formula & space group & functional & result & experimental value \\
\hline
La3HfBi5 & P63/mcm & r²SCAN+rVV10 & ρ_calc 10.04 g/cm³; formation energy ΔEcp relative to the most competing phases -50 meV per atom; cohesive energy per atom 4.56 eV/atom; total DOS at the Fermi energy 0.34 per eV per atom & - \\
PrNdSb2 & R-3m & rev-vdW-DF2 & ρ_calc 6.77 g/cm³; formation energy ΔEcp relative to the most competing phases 0 meV per atom; total DOS at the Fermi energy 0.15 per eV per atom & - \\
Ti5Sn3O & P63/mcm & r²SCAN & ρ_calc 6.78 g/cm³; formation energy ΔEcp relative to the most competing phases 13 meV per atom; cohesive energy per atom 4.93 eV/atom; total DOS at the Fermi energy 0.61 per eV per atom & - \\
crednerite CuMnO2 & - & r²SCAN+U & ρ_calc 5.39 g/cm³; formation energy ΔEcp relative to the most competing phases -28 meV per atom & density = 5.49 g/cm³ (crednerite, calculated from cell) \\